Calculations on the reaction Si-H + H2S → Si-SH + H2 of one molecule with one Si-H bond in amorphous SiC:H with a hydrogen content of 42 at.% (simulation cell Si40C44H60) (min. found across such bonds) with r2SCAN+rVV10 (remark: barely checked against measurements; the glass is a bond-switching model; probably about 0.2 eV too low, to judge by coupled cluster on molecules) yield a relative TS energy ΔE_TS (w.r.t. the gas-phase reactant and guest-free glass) of 1.46 eV.

Calculations on diffusion of the pair of substitutional Sn and a vacancy on Si sites in bulk C11b MoSi2 with DFT (r2SCAN) (remark: not checked against measurements) yield an activation energy for migration of 0.85 eV.

With rev-vdW-DF2, we obtain for HI* → H* + I* on (CH3)3CN-precovered Mo(110) (2.9 (CH3)3CN/nm²) (1.75 nm² surface supercell) (remark: the saddle is mainly another motion than the bond's breaking) a stretched I-H bond length in the TS geometry (bond breaking) of 1.77 Å, a magnitude of the imaginary vibrational wavenumber at the saddle point, slab kept rigid of 188 cm⁻¹, a net Bader charge on the adsorbate in the activated complex of -0.17 e and a zero-point vibrational energy correction to the forward reaction barrier of 0.00 eV.

Calculations on the elementary step CH3CH2I* → CH3CHI* + H* on Ir(111) precovered with 1.9 cyclopentadienyl groups per nm² (1.61 nm² surface supercell) with harmonic transition-state theory on RPBE//rev-vdW-DF2 (remark: the layer has a lower arrangement that the search missed; further bonds break past the saddle) yield a log10 of the reverse rate constant in s⁻¹ at 300 °C, per site at unit coverages of 5.0.